Simulation summary

PdCo₂PtGe₂ (palladium cobalt platinum germanide) (P6̄m2) by DFT (LDA) -> density of states within about 0.2 eV of the Fermi level 0.971 states/eV per atom, spin polarisation near the Fermi level -37.99 %, largest spin moment on one atom 0.936 μB